First-principles data

When hexagonal AuAg5 [P-62m] is calculated with MS0 (remark: doubtful: it includes the strain energy of another functional's geometry), the ΔEf is 0.0 eV/atom.

We ran PET-OMat-S (machine-learned potential) on rhombohedral ordered In0.75Ga0.25P [R3m] and found that its ΔEf is -0.3 eV/atom.